Simulation summary

Within HSE06, a Ga vacancy containing extra H near the interface of amorphous Al₂O₃ on amorphous InGaZnO₄ (at a depth of 2.2 Å in amorphous InGaZnO₄ from interface 1) (remark: one site in one model; an unsure charge correction; the passivant doesn't stay bonded at the defect; includes a wider rearrangement of the stack; its depth differs with its charge; not checked against measurements) is found to have a binding energy (positive if bound) relative to a free H atom (charge -1 before and after) of 3.84 eV, a binding energy (positive if bound) relative to a free H atom (charge -2 before and after) of 4.75 eV and a binding energy (positive if bound) relative to a free H atom (Fermi level at the CBM of amorphous InGaZnO4) of 3.66 eV.
a Si dangling bond (backed by three Si) with added H near the interface of SiO2 on Si(001) (model 3) (Si side of interface 2, d = 0.9 Å) was studied in HISS (remark: one site in one model; a lower structure may be missing; the same calculation in HSE06 missed its lab check), where its binding energy (positive if bound) relative to a free H atom (charge 0 before and after) equals 3.43 eV, its binding energy (positive if bound) relative to a free H atom (Fermi level at the VBM of Si) equals 3.43 eV, its binding energy (positive if bound) relative to a free H atom (Fermi level at mid-gap of Si) equals 3.43 eV and its binding energy (positive if bound) relative to a free H atom (Fermi level at the CBM of Si) equals 3.30 eV.
H-decorated O vacancy near the interface of amorphous SiO₂ on amorphous InGaZnO₄ (interface model 2) (at a depth of 1.7 Å in amorphous SiO₂ from interface 1) was studied in HISS (remark: one site in one model; a nearby site is lower; a lower state of another sort isn't counted; includes a wider rearrangement of the stack; the passivant doesn't stay bonded at the defect; not checked against measurements), where its binding energy (positive if bound) relative to a free H atom (charge +1 before and after) equals 3.29 eV.
near-interface Ga_In plus H in an a-HfO₂/a-In₂O₃ stack (at a depth of 3.1 Å in amorphous In₂O₃ from interface 1) was studied in r2SCAN (remark: one site in one model; not checked against measurements), where its binding energy (positive if bound) relative to a free H atom (charge +2 before and after) equals 3.85 eV, its binding energy (positive if bound) relative to a free H atom (charge +1 before and after) equals 4.85 eV, its binding energy (positive if bound) relative to a free H atom (Fermi level at the VBM of amorphous In2O3) equals 4.92 eV, its binding energy (positive if bound) relative to a free H atom (Fermi level at mid-gap of amorphous In2O3) equals 4.36 eV and its binding energy (positive if bound) relative to a free H atom (Fermi level at the CBM of amorphous In2O3) equals 4.16 eV.
Within HSE06, O vacancy with added H near the amorphous HfO₂/amorphous In₃GaZn₂O₈ interface (at a depth of 1.2 Å in amorphous In₃GaZn₂O₈ from interface 1) (remark: one site in one model; the defect moves or rebonds away from this site; a lower structure may be missing; the passivant doesn't stay bonded at the defect; a nearby site is lower; a lower state of another sort isn't counted; includes a wider rearrangement of the stack; its depth differs with its charge; not checked against measurements) is found to have a binding energy (positive if bound) relative to a free H atom (Fermi level at the VBM of amorphous In3GaZn2O8) of 3.12 eV.
near-interface W_In plus H in an a-Al₂O₃/a-In₃GaZn₂O₈ stack (at a depth of 2.5 Å in amorphous In₃GaZn₂O₈ from interface 1) was studied in HISS (remark: one site in one model; not checked against measurements), where its binding energy (positive if bound) relative to a free H atom (charge +3 before and after) equals 2.53 eV.
Within HISS, C on Si's site with added H near the interface of SiO2 on the polar faces of 4H-SiC (0.8 Å into the 4H-SiC from interface 1, the Si face, (0001), of 4H-SiC against SiO2) (remark: one site in one model; the passivant doesn't stay bonded at the defect; not checked against measurements) is found to have a binding energy (positive if bound) relative to a free H atom (charge 0 before and after) of 2.72 eV and a binding energy (positive if bound) relative to a free H atom (Fermi level at mid-gap of 4H-SiC) of 2.72 eV.
Within r2SCAN, the Ge_In-H complex near the amorphous Al₂O₃/bixbyite In₂O₃(001) interface (3.7 Å past interface 1 into the bixbyite In₂O₃) (remark: one site in one model; not checked against measurements) is found to have a binding energy (positive if bound) relative to a free H atom (Fermi level at the VBM of bixbyite In2O3) of 3.95 eV, a binding energy (positive if bound) relative to a free H atom (Fermi level at mid-gap of bixbyite In2O3) of 3.12 eV and a binding energy (positive if bound) relative to a free H atom (Fermi level at the CBM of bixbyite In2O3) of 2.29 eV.